Computed values

- CuGaO₂ (copper gallium oxide) (P3m1): SevenNet-0 (machine-learned potential) lowest zone-center optical phonon frequency (negative if imaginary) 57.07 cm⁻¹
- LaSc₂S₄Br (P4/mmm): PBEsol lowest zone-center optical phonon frequency (negative if imaginary) 18.65 cm⁻¹
- PtP2 (C2/c): PBE lowest zone-center optical phonon frequency (negative if imaginary) 99.01 cm⁻¹
- lead germanide PbGe₇ (Amm2): rev-vdW-DF2 lowest zone-center optical phonon frequency (negative if imaginary) 24.56 cm⁻¹
- rutile ZnF2 (P42/mnm): PBE lowest zone-center optical phonon frequency (negative if imaginary) 68.48 cm⁻¹, mean electronic dielectric constant ε_∞ 2.540, isotropically averaged refractive index n(λ → ∞) 1.594, birefringence (n_e − n_o) 0.034 [experiment: refractive index 1.497 (rutile, single crystal)]
- HfTiS4 (P-3m1), -1% biaxial strain in the (0001) plane: PET-OMat-S+D3(BJ) (machine-learned potential) lowest zone-center optical phonon frequency (negative if imaginary) 35.40 cm⁻¹
- aluminum indium nitride Al₅InN₆ (P31m): PBE lowest zone-center optical phonon frequency (negative if imaginary) 168.2 cm⁻¹
- Sn₃N₄ (tin nitride) (I4̄3d): PET-MAD-S 1.6 (machine-learned potential) lowest zone-center optical phonon frequency (negative if imaginary) 79.95 cm⁻¹
- SrPb₂TeO₆ (Fm3̄m): SevenNet-l3i5 (machine-learned potential) lowest zone-center optical phonon frequency (negative if imaginary) -202.6 cm⁻¹
- InB₄N₄P (R3m): PET-OMat-S (machine-learned potential) lowest zone-center optical phonon frequency (negative if imaginary) 53.82 cm⁻¹
- W3Ta5 (P2/m): EAM (force field) lowest zone-center optical phonon frequency (negative if imaginary) 88.47 cm⁻¹
- barium lead tin oxide BaPbSn₂O₆ (Amm2), +1% biaxial strain parallel to (001), zero out-of-plane strain: PET-OMAD-S+D3(BJ) (machine-learned potential) lowest zone-center optical phonon frequency (negative if imaginary) -42.19 cm⁻¹
- TlSrLaWO₆ (F4̄3m): PBE lowest zone-center optical phonon frequency (negative if imaginary) -160.6 cm⁻¹, mean electronic dielectric constant ε_∞ 5.375, isotropically averaged refractive index n(λ → ∞) 2.318, birefringence (n_e − n_o) 0.000
- rutile hafnia (P4₂/mnm): PET-OMat-S (machine-learned potential) lowest zone-center optical phonon frequency (negative if imaginary) 94.35 cm⁻¹
- Ti (P6/mmm): PET-OMAD-S (machine-learned potential) lowest zone-center optical phonon frequency (negative if imaginary) 109.2 cm⁻¹
- GeTiO3 (Amm2): PBE lowest zone-center optical phonon frequency (negative if imaginary) -167.2 cm⁻¹, mean electronic dielectric constant ε_∞ 6.448, isotropically averaged refractive index n(λ → ∞) 2.539
- yttrium scandium nitride YSc₄N₅ (I4/m), -2% (110) biaxial strain: PBEsol lowest zone-center optical phonon frequency (negative if imaginary) 158.2 cm⁻¹
- Ni₂PAs (P6̄m2), +1% (0001) biaxial strain: PBEsol lowest zone-center optical phonon frequency (negative if imaginary) 97.16 cm⁻¹
- titanium vanadium oxide TiVO₄ (I4̄m2): PET-OMat-S (machine-learned potential) lowest zone-center optical phonon frequency (negative if imaginary) 88.59 cm⁻¹
- YSc2Al2N5 (Cm): PET-OMAD-S+D3(BJ) (machine-learned potential) lowest zone-center optical phonon frequency (negative if imaginary) 73.27 cm⁻¹
- CrCdSTe (P3m1): SevenNet-l3i5 (machine-learned potential) (remark: doubtful: it relaxed to a cell whose proportions differ from the given one's by over 8%) lowest zone-center optical phonon frequency (negative if imaginary) 58.19 cm⁻¹
- rock-salt SnP (Fm-3m), -4.5% uniaxial strain along [001]: PBE+D3(BJ) lowest zone-center optical phonon frequency (negative if imaginary) 86.52 cm⁻¹
- Ge₂STe (Pm), +1.6% biaxial strain parallel to (001), zero out-of-plane strain: PET-OMat-S (machine-learned potential) lowest zone-center optical phonon frequency (negative if imaginary) 74.18 cm⁻¹
- WPd2NiSi2 (P3m1): PET-OMat-S (machine-learned potential) lowest zone-center optical phonon frequency (negative if imaginary) 94.30 cm⁻¹